Crystal	Symmetry	Method	Result
AgCu2GaTe4	I-42m	r²SCAN+rVV10	electric field gradient (EFG) V_zz at gallium nuclei -0.76 ×10²¹ V/m²; Ga quadrupolar asymmetry parameter η_Q 0.00; magnitude of e²qQ/h at the Ga site 3.13 MHz; highest zero-field quadrupole resonance frequency of the Ga nuclei 1.56 MHz; electric field gradient (EFG) V_zz at tellurium nuclei 17.7 ×10²¹ V/m²; Te quadrupolar asymmetry parameter η_Q 0.29
CaAg2Cs2Cl6	C2/m	r²SCAN+rVV10	calculated bandgap 3.47 eV
ordered NiPSe1.5S1.5	P1	r²SCAN+rVV10	in-plane effective electron mass m*_e,∥ 2.4 m_e; electron DOS mass m_de 3.6 m_e; 300 K effective density of conduction-band states N_C 1.7e+20 cm⁻³; energy separation to the next conduction band of the same spin 0.01 eV; m_h* 2.8 m_e; in-plane hole mass 3.2 m_e
WCs2Br4F2	C2/m	r²SCAN+U+rVV10	separation of the two highest valence bands in the VBM spin channel 0.49 eV
PdV2N	R3m	DFT-r2SCAN	L* 84; CIELAB a* 0.00; CIE 1976 b* coordinate 2; C* value in CIELAB color space 2
AlCo3Y2	P6_3/mmc	DFT-r2SCAN	volume per atom 16.8 Å^3/atom
PtNi12Fe3	P4/mmm	DFT-r2SCAN	maximum ρλ over the transport axes 12.1 ×10⁻¹⁶ Ω m²; current spin polarization 71 %
PuKFr2Br6	Fm-3m	r²SCAN+U	potassium 3p occupation number per atom 6.0; VBM-referenced center of mass of the occupied K 3p partial DOS -12.63 eV; plutonium 6d occupation number per atom 1.9; plutonium 5f occupation number per atom 5.3; VBM-referenced center of mass of the occupied Pu 5f partial DOS -0.56 eV; bromine 4p occupation number per atom 5.5
Ga2Ir4FeMg	P4/mmm	DFT-r2SCAN	shortest Fe–Ir bond length 2.59 Å; shortest Ir–Ga bond length 2.59 Å; shortest Mg–Ir bond length 2.64 Å
V(PO4)F (vanadium fluorophosphate)	C2/c	DFT-HSE06	calculated smallest direct gap 2.88 eV
cubic boracite Mg3B7O13Cl	-	DFT-r2SCAN	electron DOS mass m_de 0.60 m_e; 300 K effective density of conduction-band states N_C 1.2e+19 cm⁻³; splitting between the lowest and second-lowest conduction bands 1.33 eV; m_h* 11 m_e; m_dh* 17 m_e; effective valence band density of states (300 K) 1.8e+21 cm⁻³
RbScAsO4F	Pna2_1	DFT-r2SCAN	electron DOS mass m_de 0.65 m_e; 300 K effective density of conduction-band states N_C 1.3e+19 cm⁻³; splitting between the lowest and second-lowest conduction bands 0.12 eV; m_h* 21 m_e; m_dh* 14 m_e; effective valence band density of states (300 K) 1.3e+21 cm⁻³
Sn2V3Ta3	Pmm2	DFT-r2SCAN	calculated bandgap 0.00 eV
BiIn2Au2	Cmc2_1	DFT-r2SCAN	width of the hyperbolic region 0.00 eV; avg. Im ε_inter for λ from 800 to 2500 nm 80
Co2IrGa3	P4/mmm	DFT-r2SCAN	volume-normalized absorption cross section of a small nanosphere in water (400–700 nm) 17 μm²/μm³; volume-normalized absorption cross section of a small nanosphere in water (700–1350 nm) 6.6 μm²/μm³
C15H15F2N3O4S	P-1	r²SCAN+rVV10	shortest O–S bond length 1.52 Å
MnKCs2I6	P-3m1	r²SCAN+U+rVV10	calculated bandgap 0.00 eV
Pt2Rh5Mo	Pbam	DFT-r2SCAN	real permittivity ε′ at 633 nm -28; absorptive part ε_2 of the complex permittivity for 633 nm light 45
Mn4LaAs12	Im-3	DFT-r2SCAN	density of states at the Fermi level 0.40 per eV per atom
YAgF4	P4/mmm	r²SCAN shifted to the HSE06 gap	n_∞ 1.58; electronic part of the relative permittivity (ε_el) 2.48; refractive index at 589 nm 1.59; long-wavelength birefringence 0.003; refractive-index anisotropy at 589 nm 0.002; Abbe number (ν_d) 74
Rh5AgGa4	P4/mmm	DFT-r2SCAN	electric field gradient (EFG) V_zz at silver nuclei 1.39 ×10²¹ V/m²; Ag quadrupolar asymmetry parameter η_Q 0.00
NiPuAs	P6_3/mmc	DFT-r2SCAN	L* 72; CIELAB a* 3; CIE 1976 b* coordinate 1; C* value in CIELAB color space 4
CrRbP2SeS6	C2	r²SCAN+rVV10	formation energy from the elements -0.70 eV/atom
AlCa	Pmmn	DFT-r2SCAN	aluminum 3p occupation number per atom 2.9; centroid of the occupied Al 3p PDOS (E_F = 0) -2.20 eV